Calculated properties

When Pb substituting for Sc (site 3 of 3) in B-type Sc2O3 [C2/m] (1 in 12) is calculated with DFT-HSE06 (remark: doubtful: a hybrid seldom loses a moment, so this one has probably kept a false state from its start), the theoretical widest gap near the Fermi level is 2.394 eV, the theoretical gap between filled and empty levels is 0.000 eV, the net spin moment of the cell is 0.000 μB and the largest spin moment on one atom is 0.000 μB. In the lab, undoped Sc2O3 (Ia-3) shows a band gap of 6.0 eV (approximate).
We ran DFT-PBEsol on nickel substituting for germanium (NiGe) in Heusler MnCo2Ge (1 out of 8) and found that its substitution energy is 1.59 eV.
When Hf2Pt2GaBi [I-42d] is calculated with DFT-HSE06, the theoretical band gap is 1.12 eV.
When a neutral Zr interstitial in Zr6Al2P [P-62m] (27-atom cell, from the pure elements) is calculated with DFT-HSE06 (remark: doubtful: it includes the strain energy of another functional's geometry), the defect formation energy is 2.67 eV.
When Cu substituting for Ni (site 3 of 4) in Fe2CoPt7Ni4 [P4mm] (25% Cu) is calculated with DFT-PBEsol, the density of states within about 0.4 eV of the Fermi level is 1.168 states/eV per atom, the spin polarisation near the Fermi level is -32.21 %, the net spin moment of the cell is 11.57 μB and the largest spin moment on one atom is 2.884 μB.
When the (010) surface of PtAg [Pmmn] (4.7 Å film) is calculated with rMS-RPBEl, the density of states within about 0.2 eV of the Fermi level is 0.702 states/eV per atom.
When aluminum substituting for germanium (AlGe) in LaAg2SnGe [I4mm] (1 out of 5) is calculated with DFT-r2SCAN, the substitution energy is 0.06 eV.
We ran DFT-r2SCAN on a neutral Pt-on-Ru antisite (6-fold site) in La8Ru3Pt2 [P-1] (26-atom cell) and found that its mean outward shift of the defect site's first shell of neighbours is 0.089 Å and its largest shift of a host atom is 0.110 Å.
When the (11-20) surface plane of LaScNi2Si2 [P-3m1] (t_film = 8.2 Å) is calculated with DFT-HSE06, the theoretical band gap is 0.00 eV.
We ran OFR2 on β-Cu2V2O7 [C2/c] (remark: not the ground state) and found that its net moment is 0.18 μB/atom.
When Pb2TiSnO6 [Pmm2] is calculated with DFT-HSE06, the theoretical band gap is 3.39 eV.
When Ba2Sr4Te5S [P-1] is calculated with MACE-MPA-0 (machine-learned potential), the shear modulus (Hill average) is 21.42 GPa, the Young's modulus (Hill average) is 53.21 GPa, the highest zone-centre vibration of the computed cell is 167.0 cm⁻¹, the energy of mixing from BaSr2S3 and BaSr2Te3 in the C2/c structure is 19.43 meV/atom, the Poisson's ratio (Hill average) is 0.242 and the longitudinal speed of sound in a polycrystal is 3.672 km/s.
We ran r²SCAN+D3(BJ)-ATM on the (101) surface plane of Ag3Cu2 [P4/nmm] (t_film = 11.2 Å) and found that its density of states within about 0.2 eV of the Fermi level is 0.272 states/eV per atom.
We ran DFT-HSE06 on the (10-10) surface of Ba2TiMnSe6 [P-3m1] (18.0 Å film) (remark: not the ground state) and found that its density of states within about 0.2 eV of the Fermi level is 0.112 states/eV per atom, its spin polarisation near the Fermi level is 73.35 % and its largest spin moment on one atom is 3.523 μB.
When the (100) surface of KAgInCl6 [C2] (10.4 Å film) is calculated with DFT-r2SCAN, the surface energy is 0.16 J/m2.
When hexagonal Sb2Te [P-3m1] is calculated with DFT-r2SCAN, the density of states within about 0.4 eV of the Fermi level is 0.155 states/eV per atom.